Calculated properties

Calculations on Na2Pd3In (space group R-3m) with r2SCAN, at 300 K with vibrations yield an equilibrium volume at 300 K (r2SCAN + phonons) of 19.48 Å³/atom. Calculations on Cl4 Os1 Sc4 (space group C2/c) with r2SCAN+rVV10 yield a ρ_calc of 4.38 g cm⁻³, an energy relative to competing phases of -79 meV per atom and a crystal binding energy relative to isolated atoms of 5.15 eV/atom. Calculations on B8 Ca6 La6 O27 (space group Cm) with HSE yield a computed bandgap energy of 6.23 eV. With r²SCAN, we obtain for Al2 Ga1 N3 (space group P3m1) a ρ_calc of 4.27 g cm⁻³, an energy relative to competing phases of 19 meV per atom and a crystal binding energy relative to isolated atoms of 5.35 eV/atom. With r²SCAN, we obtain for BePtSe2 (space group P42/mmc) a ρ_calc of 7.75 g cm⁻³, an energy relative to competing phases of 58 meV per atom and a crystal binding energy relative to isolated atoms of 4.25 eV/atom. Calculations on Hf1 Pd2 Te2 (space group I-42d) with r2SCAN+rVV10 yield a ΔH_f of -0.69 eV/atom. Calculations on B2 Mg2 O4 Ti3 (space group P-6m2) with HSE yield a ΔH_f of -2.25 eV/atom. With r²SCAN, we obtain for O6 Rb2 Re1 Sc1 (space group Fm-3m) a ρ_calc of 6.25 g cm⁻³, an energy relative to competing phases of 84 meV per atom and a crystal binding energy relative to isolated atoms of 5.39 eV/atom. With r²SCAN, we obtain for O25 Sr10 V6 (space group P-6) a ρ_calc of 4.02 g cm⁻³, an energy relative to competing phases of 13 meV per atom and a crystal binding energy relative to isolated atoms of 5.96 eV/atom. Calculations on C4 Mg1 Ta3 (space group Pm-3m) with linear response in r2SCAN yield a r2SCAN electron-phonon coupling strength of 0.68. Calculations on Ba3Ir2H12 (space group P-3m1) with r2SCAN+rVV10 yield a ΔH_f of -0.67 eV/atom. Calculations on C4 N4 Na2 Pd1 (space group I41/a) with HSE yield a computed bandgap energy of 5.98 eV. Calculations on Bi1 H1 O1 S1 (space group P21) with r2SCAN+D4 yield a magnetic moment per atom of 0.00 μB per atom. With GGA-PBEsol, we obtain for B2 ScIr a resistivity of a square wire of width 8 nm at 300 K, including spin-orbit coupling of 30.9 μΩ cm. Calculations on CuGa4As3S2 (space group I-4m2) with a calculation of effective masses (r2SCAN on HSE06's structure, without spin-orbit coupling) yield a smallest principal effective mass of holes of 0.72 m_e, an effective hole mass m_h* along the direction of largest mass of 1.38 m_e, a vertical energy spacing from the valence band edge to the next band below of 0.00 eV, a minimum interband spacing to the next-higher band over near-edge electron states of 1.15 eV, a minimum VB1–VB2 splitting over states near the VBM of 0.00 eV and a splitting between the spin-up and spin-down conduction band minima of 0.00 eV. Calculations on ullmannite-type BiIrTe with r²SCAN yield a computed bandgap energy of 0.66 eV. With r2SCAN, of the electrons alone, at long wavelengths, we obtain for LiNbWO6 (space group P-421m) an optical refractive index of 2.229 and a birefringence Δn of 0.262. Calculations on ZnPt3O6 (space group Cmmm) with r²SCAN yield a ΔH_f of -0.85 eV/atom. With r²SCAN, we obtain for CsKLi12S7 (space group P-6) a ΔH_f of -1.44 eV/atom. With GGA-PBEsol, we obtain for Tm2 Zn17 (space group R-3m) a PBEsol orientation-averaged coefficient of linear thermal expansion α at 300 K in the full quasiharmonic approximation of 21.4 ppm/°C and a degree of cancellation of the positive part of the thermal expansion by negative-γ phonon modes at 300 K with the PBEsol functional of 0.0 %. With HSE, we obtain for Ge1 O4 Ti1 (space group I41md) a computed min. direct gap of 3.16 eV. With r²SCAN, we obtain for KNa2Ag3P2 (space group R-3m) a ρ_calc of 4.22 g cm⁻³, an energy relative to competing phases of -4 meV per atom and a crystal binding energy relative to isolated atoms of 2.67 eV/atom. Calculations on Ca1 Nb2 O6 Sr1 (space group Pmn21) with r2SCAN, from the optical spectrum yield a Drude plasma frequency of 4.23 eV. Calculations on Be1 Li2 Se2 (space group P2/m) with r2SCAN+rVV10 yield a cell volume per atom of 16.9 Å³/atom. With r²SCAN, we obtain for Au2MnIn (space group Fm-3m) a cell volume per atom of 18.0 Å³/atom. Calculations on As2 Ba1 Co1 Ru1 (space group I-4m2) with r²SCAN yield a magnetic moment per atom of 0.00 μB per atom. With r²SCAN, we obtain for Sr5Tl3 (space group I4/mcm) a ΔH_f of -0.41 eV/atom. With r2SCAN+rVV10 with independent particles and HSE06's gap, we obtain for Ba1 Ni1 O2 (space group Cmcm) an ε_∞ (IPA) of 4.54, a spread in the absorption edge across light polarizations of 0.65 eV, a photovoltaic efficiency limit for an absorber thickness of 500 nm of 6.2 % and a linear absorption coefficient at a wavelength of 589 nm of 0.00 per μm. With r2SCAN+rVV10, we obtain for I1 Na1 Sn1 Te1 (space group P4/nmm) a ΔH_f of -0.86 eV/atom. Calculations on Mg1 Pt1 Si1 (space group Pnma) with r²SCAN yield a cell volume per atom of 17.5 Å³/atom. Calculations on Ir1 Mg1 Rh1 Ti1 (space group F-43m) with anisotropic Eliashberg theory in r2SCAN yield a T_c (anisotropic Eliashberg, r2SCAN) of 0.0 K. With HSE, we obtain for Au2 Cl4 Pd1 (space group I4/m) a computed min. direct gap of 1.54 eV.